CdPbGeO₄ (Pmc2₁) (fixed CdSnGeO₄ cell) was studied in r2SCAN (remark: doubtful: the gap is so narrow that the bands may be crossed or inverted), where its calculated energy band gap equals 0.02 eV.
Within HSE06, chalcopyrite MgSnAs₂ is found to have a calculated energy band gap of 1.27 eV.
CsAgMgTe₂ (I4̄m2) (uniaxially strained by -1.5% along [100]) was studied in r2SCAN+rVV10, where its calculated energy band gap equals 2.15 eV.
Within HSE12, PtCu (P4mm) is found to have a calculated energy band gap of 0.00 eV.
Within HSEsol, Ba₂AlNbO₆ (Fm3̄m) is found to have a calculated energy band gap of 4.62 eV.
Within GW (G0W0@r2SCAN), FeRu₃Ga₁₂ (Amm2) is found to have a calculated energy band gap of 0.63 eV.
W₃Rh₅ (Amm2) was studied in PBEsol, where its calculated energy band gap equals 0.00 eV.
Within HSE06, Mg₃BN₃ (P6₃/mmc) (uniaxially strained by +1.5% along [11̄00]) is found to have a calculated energy band gap of 2.40 eV.
In the lab, unstrained CdSiP2 (I-42d) shows a band gap of 2.2 eV. Within RS-DDH, CdSiP₂ chalcopyrite (uniaxially strained by +1.2% along [110]) is found to have a calculated energy band gap of 1.86 eV.
Within HISS, YNi₃Zn₂ (P6/mmm) is found to have a calculated energy band gap of 0.00 eV.
Within LAK, PbSn₃Se₂S₂ (Cmmm) is found to have a calculated energy band gap of 0.18 eV.
Within r2SCAN50, LiCa₂BiO (P4/mmm) is found to have a calculated energy band gap of 3.09 eV.
LiNaAl₂S₄ (I4̄) was studied in HSE06, where its calculated energy band gap equals 4.84 eV.
PbTa₂O₆ (C2/m) was studied in HSE06, where its calculated energy band gap equals 4.36 eV.
Within HSE06, In₄S₄TeSe (C2/m) is found to have a calculated energy band gap of 0.53 eV.
Within WC, BaGa₃In (I4mm) is found to have a calculated energy band gap of 0.00 eV.
Within HSE06, HfTiSi₂S₈ (I4̄m2) (uniaxially strained by -1.5% along [100]) is found to have a calculated energy band gap of 1.84 eV.
Within PBEsol, Sr₂GeO₄ (I4/mmm) ((001) biaxial strain, ε = +1%) is found to have a calculated energy band gap of 2.72 eV.
Within PBEsol, TiVO₃ (R3c) (remark: not the ground state) is found to have a calculated energy band gap of 0.00 eV.
MgLaCu₂ (Fm3̄m) ((111) biaxial strain, ε = +3.6%) was studied in PBEsol, where its calculated energy band gap equals 0.00 eV.
Hf₅Zr₃S₄ (Cm) was studied in HSE06, where its calculated energy band gap equals 0.00 eV.
Within r2SCAN+rVV10, Hf2Mo2SSe5Te2 (Pm) is found to have a calculated energy band gap of 0.00 eV.
Within HISS+SOC, Co₂NiIn₃ (C2/m) is found to have a calculated energy band gap of 0.00 eV.
MgSn₂ZnSe₄ (P4̄2m) was studied in HSEsol, where its calculated energy band gap equals 0.38 eV.